DFT results

[HSE06 on r2SCAN geometries] InGaZnO₄ in a low-density amorphous state at 4.75 g/cm³, Zn atom (bonded to 4 O at 1.88 to 2.18 Å), pristine structure from quench run 8 (remark: such values missed their lab check; a learned potential made the glass): ⁶⁷Zn quadrupolar coupling constant C_Q = 44.6 MHz
[r2SCAN+rVV10] tBuCOOH adsorbed on α-cristobalite SiO2(101) with 4.9 single silanols per nm², 0.61 intact molecules per nm²: total Bader charge summed over the adsorbate atoms, net of nuclear charge = 0.02 e, change in vacuum level on adsorption = -0.32 eV